DFT results

According to r2SCAN + Boltzmann transport with electron-phonon scattering, B33 ZrAl (axes a < c < b) (remark: this method missed its lab check on Hall coefficients for a constant mean free path; so anisotropic that a polycrystal's value can lie far from the mean) has an ordinary weak-field Hall coefficient at 295 K (negative if electron-like) (field along a) of 13.2 ×10⁻¹⁰ m³/C, an ordinary weak-field Hall coefficient at 295 K (negative if electron-like) (field along b) of 1.10 ×10⁻¹⁰ m³/C, an ordinary weak-field Hall coefficient at 295 K (negative if electron-like) (field along c) of 1.75 ×10⁻¹⁰ m³/C, an ordinary weak-field Hall coefficient at 295 K (negative if electron-like) (averaged over directions) of 5.33 ×10⁻¹⁰ m³/C and a phonon-limited Hall mobility at 295 K (from the means over directions) of 18 cm²/(V s).

According to PBEsol + Boltzmann transport with a constant relaxation time, HfCoP in Pnma (r2SCAN structure, axes b < a < c) (remark: the same calculation in r2SCAN missed its lab check on Hall coefficients for a constant mean free path) has an ordinary weak-field Hall coefficient at 295 K (negative if electron-like) (field along a) of -202 ×10⁻¹⁰ m³/C, an ordinary weak-field Hall coefficient at 295 K (negative if electron-like) (field along b) of 7.21 ×10⁻¹⁰ m³/C, an ordinary weak-field Hall coefficient at 295 K (negative if electron-like) (field along c) of 111 ×10⁻¹⁰ m³/C and an ordinary weak-field Hall coefficient at 295 K (negative if electron-like) (averaged over directions) of -28.0 ×10⁻¹⁰ m³/C.

At the r2SCAN with spin–orbit coupling + Boltzmann transport with a constant mean free path level, Rh3InPbS2 in R-3m (r2SCAN structure) (remark: the same calculation in r2SCAN missed its lab check; a component's sign depends on the scattering that is assumed; so anisotropic that a polycrystal's value can lie far from the mean) shows an ordinary weak-field Hall coefficient at 295 K (negative if electron-like) (field along a) of 14.9 ×10⁻¹⁰ m³/C, an ordinary weak-field Hall coefficient at 295 K (negative if electron-like) (field along c) of -20.8 ×10⁻¹⁰ m³/C and an ordinary weak-field Hall coefficient at 295 K (negative if electron-like) (averaged over directions) of 2.98 ×10⁻¹⁰ m³/C.

According to r2SCAN + Boltzmann transport with a constant relaxation time, BaNiSn3 in I4mm (r2SCAN structure) (remark: this method missed its lab check on Hall coefficients for a constant mean free path) has an ordinary weak-field Hall coefficient at 295 K (negative if electron-like) (field along a) of 3.66 ×10⁻¹⁰ m³/C, an ordinary weak-field Hall coefficient at 295 K (negative if electron-like) (field along c) of 4.59 ×10⁻¹⁰ m³/C and an ordinary weak-field Hall coefficient at 295 K (negative if electron-like) (averaged over directions) of 3.97 ×10⁻¹⁰ m³/C.

At the r2SCAN + Boltzmann transport with a constant mean free path level, L12 Al3Zr in Pm-3m (r2SCAN structure) (remark: this method missed its lab check) shows an ordinary weak-field Hall coefficient at 295 K (negative if electron-like) of -2.42 ×10⁻¹⁰ m³/C.

At the PBEsol + Boltzmann transport with electron-phonon scattering level, CsCl-type LuHg in Pm-3m (remark: the same calculation in r2SCAN missed its lab check on Hall coefficients for a constant mean free path) shows an ordinary weak-field Hall coefficient at 295 K (negative if electron-like) of 0.928 ×10⁻¹⁰ m³/C and a phonon-limited Hall mobility at 295 K of 4.0 cm²/(V s).

According to PBEsol + Boltzmann transport with electron-phonon scattering, hcp Zn in P63/mmc (remark: the same calculation in r2SCAN missed its lab check on Hall coefficients for a constant mean free path) has an ordinary weak-field Hall coefficient at 295 K (negative if electron-like) (field along a) of 0.169 ×10⁻¹⁰ m³/C, an ordinary weak-field Hall coefficient at 295 K (negative if electron-like) (field along c) of 1.19 ×10⁻¹⁰ m³/C, an ordinary weak-field Hall coefficient at 295 K (negative if electron-like) (averaged over directions) of 0.509 ×10⁻¹⁰ m³/C and a phonon-limited Hall mobility at 295 K (from the means over directions) of 9.4 cm²/(V s).

According to HSE06 + Boltzmann transport with a constant relaxation time, La2Zn5Pb in Cmcm (r2SCAN structure, axes a < c < b) (remark: the same calculation in r2SCAN missed its lab check on Hall coefficients for a constant mean free path; a component's sign depends on the scattering that is assumed; so anisotropic that a polycrystal's value can lie far from the mean) has an ordinary weak-field Hall coefficient at 295 K (negative if electron-like) (field along a) of -8.23 ×10⁻¹⁰ m³/C, an ordinary weak-field Hall coefficient at 295 K (negative if electron-like) (field along b) of 1.39 ×10⁻¹⁰ m³/C, an ordinary weak-field Hall coefficient at 295 K (negative if electron-like) (field along c) of 6.96 ×10⁻¹⁰ m³/C and an ordinary weak-field Hall coefficient at 295 K (negative if electron-like) (averaged over directions) of 0.041 ×10⁻¹⁰ m³/C.

At the PBEsol + Boltzmann transport with a constant relaxation time level, ZrPd in Cmcm (r2SCAN structure, axes a < c < b) (remark: the same calculation in r2SCAN missed its lab check on Hall coefficients for a constant mean free path; the lattice has imaginary phonons at 295 K in one or more functionals) shows an ordinary weak-field Hall coefficient at 295 K (negative if electron-like) (field along a) of -5.40 ×10⁻¹⁰ m³/C, an ordinary weak-field Hall coefficient at 295 K (negative if electron-like) (field along b) of -0.136 ×10⁻¹⁰ m³/C, an ordinary weak-field Hall coefficient at 295 K (negative if electron-like) (field along c) of -3.79 ×10⁻¹⁰ m³/C and an ordinary weak-field Hall coefficient at 295 K (negative if electron-like) (averaged over directions) of -3.11 ×10⁻¹⁰ m³/C.

At the HSE06 + Boltzmann transport with a constant mean free path level, Au2Bi in Fd-3m (r2SCAN structure) (remark: the same calculation in r2SCAN missed its lab check) shows an ordinary weak-field Hall coefficient at 295 K (negative if electron-like) of -0.154 ×10⁻¹⁰ m³/C.

According to PBEsol + Boltzmann transport with a constant relaxation time, LaPdIn2 in Cmcm (r2SCAN structure, axes a < c < b) (remark: the same calculation in r2SCAN missed its lab check on Hall coefficients for a constant mean free path; a component's sign depends on the scattering that is assumed) has an ordinary weak-field Hall coefficient at 295 K (negative if electron-like) (field along a) of 0.217 ×10⁻¹⁰ m³/C, an ordinary weak-field Hall coefficient at 295 K (negative if electron-like) (field along b) of -1.66 ×10⁻¹⁰ m³/C, an ordinary weak-field Hall coefficient at 295 K (negative if electron-like) (field along c) of 3.58 ×10⁻¹⁰ m³/C and an ordinary weak-field Hall coefficient at 295 K (negative if electron-like) (averaged over directions) of 0.715 ×10⁻¹⁰ m³/C.

According to PBEsol + Boltzmann transport with a constant mean free path, CsCl-type LiPd (r2SCAN structure) (remark: the same calculation in r2SCAN missed its lab check) has an ordinary weak-field Hall coefficient at 295 K (negative if electron-like) of 0.025 ×10⁻¹⁰ m³/C.

At the r2SCAN with spin–orbit coupling + Boltzmann transport with a constant relaxation time level, L12 YPd3 in Pm-3m (r2SCAN structure) (remark: the same calculation in r2SCAN missed its lab check on Hall coefficients for a constant mean free path) shows an ordinary weak-field Hall coefficient at 295 K (negative if electron-like) of 0.880 ×10⁻¹⁰ m³/C.

According to r2SCAN with spin–orbit coupling + Boltzmann transport with a constant mean free path, LuPdGa in Pnma (r2SCAN structure, axes b < a < c) (remark: the same calculation in r2SCAN missed its lab check; a component's sign depends on the scattering that is assumed; may not be converged; so anisotropic that a polycrystal's value can lie far from the mean) has an ordinary weak-field Hall coefficient at 295 K (negative if electron-like) (field along a) of 0.728 ×10⁻¹⁰ m³/C, an ordinary weak-field Hall coefficient at 295 K (negative if electron-like) (field along b) of 0.242 ×10⁻¹⁰ m³/C, an ordinary weak-field Hall coefficient at 295 K (negative if electron-like) (field along c) of -0.477 ×10⁻¹⁰ m³/C and an ordinary weak-field Hall coefficient at 295 K (negative if electron-like) (averaged over directions) of 0.164 ×10⁻¹⁰ m³/C.

According to r2SCAN + Boltzmann transport with a constant relaxation time, La3GaBr3 in Pm-3m (r2SCAN structure) (remark: this method missed its lab check on Hall coefficients for a constant mean free path; without dispersion, so weakly bound layers or chains may lie too far apart) has an ordinary weak-field Hall coefficient at 295 K (negative if electron-like) of -4.95 ×10⁻¹⁰ m³/C.

According to LAK + Boltzmann transport with a constant mean free path, Zr2Ni2In in P4/mbm (r2SCAN structure) (remark: the same calculation in r2SCAN missed its lab check; so anisotropic that a polycrystal's value can lie far from the mean) has an ordinary weak-field Hall coefficient at 295 K (negative if electron-like) (field along a) of 1.58 ×10⁻¹⁰ m³/C, an ordinary weak-field Hall coefficient at 295 K (negative if electron-like) (field along c) of 8.70 ×10⁻¹⁰ m³/C and an ordinary weak-field Hall coefficient at 295 K (negative if electron-like) (averaged over directions) of 3.96 ×10⁻¹⁰ m³/C.

According to r2SCAN with spin–orbit coupling + Boltzmann transport with a constant relaxation time, simple cubic antimony (r2SCAN structure) (remark: the same calculation in r2SCAN missed its lab check on Hall coefficients for a constant mean free path; without dispersion, so weakly bound layers or chains may lie too far apart; the lattice has imaginary phonons at 295 K in one or more functionals) has an ordinary weak-field Hall coefficient at 295 K (negative if electron-like) of 0.213 ×10⁻¹⁰ m³/C.

According to PBEsol + Boltzmann transport with a constant relaxation time, 3R-tantalum carbosulfide (r2SCAN structure) (remark: the same calculation in r2SCAN missed its lab check on Hall coefficients for a constant mean free path; without dispersion, so weakly bound layers or chains may lie too far apart; so anisotropic that a polycrystal's value can lie far from the mean) has an ordinary weak-field Hall coefficient at 295 K (negative if electron-like) (field along a) of 2.58 ×10⁻¹⁰ m³/C, an ordinary weak-field Hall coefficient at 295 K (negative if electron-like) (field along c) of -3.04 ×10⁻¹⁰ m³/C and an ordinary weak-field Hall coefficient at 295 K (negative if electron-like) (averaged over directions) of 0.704 ×10⁻¹⁰ m³/C.

At the PBEsol + Boltzmann transport with a constant relaxation time level, LaRe2Si2 in Imma (r2SCAN structure, axes a < b < c) (remark: the same calculation in r2SCAN missed its lab check on Hall coefficients for a constant mean free path; a component's sign depends on the scattering that is assumed; so anisotropic that a polycrystal's value can lie far from the mean) shows an ordinary weak-field Hall coefficient at 295 K (negative if electron-like) (field along a) of -2.65 ×10⁻¹⁰ m³/C, an ordinary weak-field Hall coefficient at 295 K (negative if electron-like) (field along b) of -4.60 ×10⁻¹⁰ m³/C, an ordinary weak-field Hall coefficient at 295 K (negative if electron-like) (field along c) of 1.91 ×10⁻¹⁰ m³/C and an ordinary weak-field Hall coefficient at 295 K (negative if electron-like) (averaged over directions) of -1.78 ×10⁻¹⁰ m³/C.

At the r2SCAN + Boltzmann transport with a constant mean free path level, Pd16S7 in I-43m (r2SCAN structure) (remark: this method missed its lab check; the bands' parts of the mean Hall coefficient nearly cancel, so unequal scattering could change even its sign) shows an ordinary weak-field Hall coefficient at 295 K (negative if electron-like) of 2.48 ×10⁻¹⁰ m³/C.

At the PBEsol + Boltzmann transport with a constant relaxation time level, W2N in I41/amd (r2SCAN structure) (remark: the same calculation in r2SCAN missed its lab check on Hall coefficients for a constant mean free path; the lattice has imaginary phonons at 295 K in one or more functionals) shows an ordinary weak-field Hall coefficient at 295 K (negative if electron-like) (field along a) of -2.29 ×10⁻¹⁰ m³/C, an ordinary weak-field Hall coefficient at 295 K (negative if electron-like) (field along c) of -1.28 ×10⁻¹⁰ m³/C and an ordinary weak-field Hall coefficient at 295 K (negative if electron-like) (averaged over directions) of -1.95 ×10⁻¹⁰ m³/C.

At the r2SCAN with spin–orbit coupling + Boltzmann transport with a constant mean free path level, NaSn5 in P-421m (r2SCAN structure) (remark: the same calculation in r2SCAN missed its lab check; so anisotropic that a polycrystal's value can lie far from the mean) shows an ordinary weak-field Hall coefficient at 295 K (negative if electron-like) (field along a) of -25.6 ×10⁻¹⁰ m³/C, an ordinary weak-field Hall coefficient at 295 K (negative if electron-like) (field along c) of -0.910 ×10⁻¹⁰ m³/C and an ordinary weak-field Hall coefficient at 295 K (negative if electron-like) (averaged over directions) of -17.4 ×10⁻¹⁰ m³/C.

According to r2SCAN + Boltzmann transport with a constant relaxation time, SrPdTl2 in Cmcm (r2SCAN structure, axes a < c < b) (remark: this method missed its lab check on Hall coefficients for a constant mean free path; a component's sign depends on the scattering that is assumed) has an ordinary weak-field Hall coefficient at 295 K (negative if electron-like) (field along a) of -1.41 ×10⁻¹⁰ m³/C, an ordinary weak-field Hall coefficient at 295 K (negative if electron-like) (field along b) of 1.08 ×10⁻¹⁰ m³/C, an ordinary weak-field Hall coefficient at 295 K (negative if electron-like) (field along c) of 0.192 ×10⁻¹⁰ m³/C and an ordinary weak-field Hall coefficient at 295 K (negative if electron-like) (averaged over directions) of -0.044 ×10⁻¹⁰ m³/C.

According to r2SCAN with spin–orbit coupling + Boltzmann transport with a constant mean free path, stannite-type Cu2HgSnTe4 (r2SCAN structure) (remark: the same calculation in r2SCAN missed its lab check; without dispersion, so weakly bound layers or chains may lie too far apart; its Fermi surface is small, so slight doping could change this greatly; it has a gap, or nearly one, in some functional, so may be no metal) has an ordinary weak-field Hall coefficient at 295 K (negative if electron-like) (field along a) of -111 ×10⁻¹⁰ m³/C, an ordinary weak-field Hall coefficient at 295 K (negative if electron-like) (field along c) of -222 ×10⁻¹⁰ m³/C and an ordinary weak-field Hall coefficient at 295 K (negative if electron-like) (averaged over directions) of -148 ×10⁻¹⁰ m³/C.

At the r2SCAN + Boltzmann transport with a constant mean free path level, AlB2-type BaGa2 in P6/mmm (r2SCAN structure) (remark: this method missed its lab check; the mean Hall coefficient's sign depends on the scattering that is assumed; so anisotropic that a polycrystal's value can lie far from the mean) shows an ordinary weak-field Hall coefficient at 295 K (negative if electron-like) (field along a) of -15.5 ×10⁻¹⁰ m³/C, an ordinary weak-field Hall coefficient at 295 K (negative if electron-like) (field along c) of 7.91 ×10⁻¹⁰ m³/C and an ordinary weak-field Hall coefficient at 295 K (negative if electron-like) (averaged over directions) of -7.67 ×10⁻¹⁰ m³/C.

At the PBEsol + Boltzmann transport with a constant mean free path level, LuCuSn in P63/mmc (r2SCAN structure) (remark: the same calculation in r2SCAN missed its lab check; the mean Hall coefficient's sign depends on the scattering that is assumed) shows an ordinary weak-field Hall coefficient at 295 K (negative if electron-like) (field along a) of -0.365 ×10⁻¹⁰ m³/C, an ordinary weak-field Hall coefficient at 295 K (negative if electron-like) (field along c) of -0.791 ×10⁻¹⁰ m³/C and an ordinary weak-field Hall coefficient at 295 K (negative if electron-like) (averaged over directions) of -0.507 ×10⁻¹⁰ m³/C.

According to r2SCAN with spin–orbit coupling + Boltzmann transport with a constant mean free path, LiRuIn2 in Fm-3m (r2SCAN structure) (remark: the same calculation in r2SCAN missed its lab check; the mean Hall coefficient's sign depends on the scattering that is assumed) has an ordinary weak-field Hall coefficient at 295 K (negative if electron-like) of -0.573 ×10⁻¹⁰ m³/C.

According to HSE06 + Boltzmann transport with a constant mean free path, YVB4 in Pbam (r2SCAN structure, axes c < a < b) (remark: the same calculation in r2SCAN missed its lab check; so anisotropic that a polycrystal's value can lie far from the mean) has an ordinary weak-field Hall coefficient at 295 K (negative if electron-like) (field along a) of -24.5 ×10⁻¹⁰ m³/C, an ordinary weak-field Hall coefficient at 295 K (negative if electron-like) (field along b) of -21.1 ×10⁻¹⁰ m³/C, an ordinary weak-field Hall coefficient at 295 K (negative if electron-like) (field along c) of 24.5 ×10⁻¹⁰ m³/C and an ordinary weak-field Hall coefficient at 295 K (negative if electron-like) (averaged over directions) of -7.04 ×10⁻¹⁰ m³/C.

At the r2SCAN + Boltzmann transport with a constant relaxation time level, BaPt2Ga2 in P21/c (r2SCAN structure, axes b < c < a) (remark: this method missed its lab check on Hall coefficients for a constant mean free path; a component's sign depends on the scattering that is assumed; so anisotropic that a polycrystal's value can lie far from the mean) shows an ordinary weak-field Hall coefficient at 295 K (negative if electron-like) (averaged over directions) of 9.12 ×10⁻¹⁰ m³/C.

According to r2SCAN + Boltzmann transport with a constant mean free path, RhSn in P213 (r2SCAN structure) (remark: this method missed its lab check; the mean Hall coefficient's sign depends on the scattering that is assumed) has an ordinary weak-field Hall coefficient at 295 K (negative if electron-like) of 23.0 ×10⁻¹⁰ m³/C.

According to RPBE + Boltzmann transport with electron-phonon scattering, Cd3In in Pm-3m (remark: the same calculation in r2SCAN missed its lab check on Hall coefficients for a constant mean free path; the lattice has imaginary phonons at 295 K in one or more functionals) has an ordinary weak-field Hall coefficient at 295 K (negative if electron-like) of -0.936 ×10⁻¹⁰ m³/C and a phonon-limited Hall mobility at 295 K of 6.6 cm²/(V s).

At the r2SCAN + Boltzmann transport with a constant mean free path level, Ca3Cu2Al7 in R-3m (r2SCAN structure) (remark: this method missed its lab check; the bands' parts of the mean Hall coefficient nearly cancel, so unequal scattering could change even its sign) shows an ordinary weak-field Hall coefficient at 295 K (negative if electron-like) (field along a) of 1.34 ×10⁻¹⁰ m³/C, an ordinary weak-field Hall coefficient at 295 K (negative if electron-like) (field along c) of 2.23 ×10⁻¹⁰ m³/C and an ordinary weak-field Hall coefficient at 295 K (negative if electron-like) (averaged over directions) of 1.64 ×10⁻¹⁰ m³/C.